First-principles data

compound & system & theory & remark & magnetic moment of the Ni solute [μB] \\
\hline
nickel at the Σ5 [001](210) symmetrical tilt grain boundary in fcc rhodium & substituting for Rh, 3.1 solute atoms per nm² & GGA-PBEsol & the functionals differ on the solute's moment & 0.00 \\
substitutional Ni on the Al site at the Σ5(310)[001] symmetric tilt grain boundary of CsCl-type RuAl & 1.18 solute atoms per nm² & DFT-LDA & the functionals differ on the solute's moment & 0.00 \\